At the MACE-MPA-0 (machine-learned potential) level, CoCuYGe2 (I-4m2, tetragonal) shows an atomic volume of 16.5 A^3/atom. According to DFT-PBEsol, ZnUSr2O6 (Fm-3m, cubic) has a Hill shear modulus of 47.42 GPa, a Hill Young's modulus EH of 126.7 GPa, a C11 of 198.7 GPa, a C12 of 93.33 GPa and a C44 of 44.20 GPa. At the evGW@r2SCAN level, CuCd2GaSe4 (Pmn21) (remark: doubtful) shows an extinction coefficient κ (λ = 589 nm) of 0.238. At the TASK level, Ni4CoY2Si3 (P-4m2, tetragonal) (at 4 GPa) shows a net magnetic moment μ of 0.25 μB/atom. According to DFT (LDA), W3VS4Se4 (Imm2, orthorhombic) (remark: doubtful: it includes the strain energy of another functional's geometry) has a formation energy of -0.84 eV/atom. At the SevenNet-0 (machine-learned potential) level, Sn2Sc2O7 (C2/m, monoclinic) shows a lowest zone-centre optic mode frequency (negative when imaginary) of -94.22 1/cm. At the DFT-PBEsol level, MgHg3S4 (R3m) (-1% uniaxial strain along [1-100]) shows an atomic volume of 24.7 A^3/atom. According to r2SCAN0, delafossite LaCuO2 (R-3m) (-3% biaxial strain in the (11-20) plane) has a theoretical minimum direct band gap of 4.882 eV. At the DFT (r2SCAN) level, Ga2Ag2MgSr (P-3m1, trigonal) shows a formation energy of -0.33 eV/atom. At the DFT (r2SCAN) level, Pd7Ta6 (R-3m, rhombohedral) (on the lattice of Ta6Ni7) shows a C33 of 728.5 GPa, a C44 of 101.8 GPa, a νH of 0.352, a longitudinal sound velocity vl (polycrystalline) of 6.302 km s⁻¹, a polycrystalline transverse sound velocity of 3.015 km s⁻¹ and a θD from the mean sound velocity of 422.9 K. At the HSEsol level, a two-dimensional crystal of BiInSnTe4 (remark: doubtful) shows a conduction band minimum below the vacuum level of 4.85 eV. At the DFT (r2SCAN) level, IrRbS2 (P-3m1, trigonal) shows a formation energy of -0.84 eV/atom. At the r2SCAN+D3(BJ) level, C4H6AuF6N2P (Pa-3, cubic) (-2% uniaxial strain along [110]) (remark: doubtful: the cell may not be fully relaxed) shows a strain energy of 0.184 meV/atom. At the MS1 level, Ru8Ge (I4/mmm) shows a D(E) averaged from about 0.2 eV below to about 0.2 eV above EF of 0.813 states/eV per atom. At the PET-MAD-S 1.6 (machine-learned potential) level, thallium(I) hexafluoroantimonate (TlSbF6) (R-3m, rhombohedral) (started as R-3m) shows a formation energy of -2.48 eV/atom. According to PET-OMat-S (machine-learned potential), Sn6S5 (C2/m, monoclinic) has a Hill shear modulus of 11.50 GPa, a Hill Young's modulus EH of 30.98 GPa, a νH of 0.347, a longitudinal sound velocity vl (polycrystalline) of 3.074 km s⁻¹, a polycrystalline transverse sound velocity of 1.487 km s⁻¹ and a θD from the mean sound velocity of 169.4 K. At the hybrid DFT (HSE06) level, ordered Zr0.8Ti0.2In (P4/mmm, tetragonal) shows a D(E) averaged from about 0.2 eV below to about 0.2 eV above EF of 0.462 states/eV per atom. At the hybrid DFT (HSE06) level, CoRu2Mo (Pmm2, orthorhombic) shows an atomic volume of 12.9 A^3/atom. According to TPSS, Mg2Na2AsP (P-4m2, tetragonal) has a theoretical minimum direct band gap of 1.327 eV. At the PBEsol+DMFT level, nickel monosilicide (NiSi) (Pmmn, orthorhombic) (+3.6% shear strain between [100] and [001]) shows a maximum PM-phase persistent d-shell moment of 0.036 μ_B, a highest instantaneous on-site magnetic moment of the d electrons of 0.968 μ_B and a QP mass enhancement of 1.112. At the optB86b-vdW level, Ag5PtNi3 (Imm2, orthorhombic) (spins ferromagnetic) shows a D(E) averaged from about 0.4 eV below to about 0.4 eV above EF of 0.996 states/eV per atom, a spin polarization near the Fermi level of -27.89 % and a max. atomic spin moment ms of 0.345 μ_B. At the PBEsol+DMFT level, CrPt2Ni (I-4m2) shows a maximum PM-phase persistent d-shell moment of 2.481 μ_B and a highest instantaneous on-site magnetic moment of the d electrons of 3.068 μ_B. According to mBJ, C7H3F2N (P21/m) (at 2 GPa) (remark: doubtful) has a hole conductivity effective mass (directional harmonic mean) of 2.586 m_e. According to DFT-PBEsol, CuHg2InS4 (Cm) (-3.6% biaxial strain in the (100) plane, other dimensions held) has a strain energy of 28.23 meV/atom and a half-trace of the in-plane stress tensor (compression negative) of -5.620 GPa.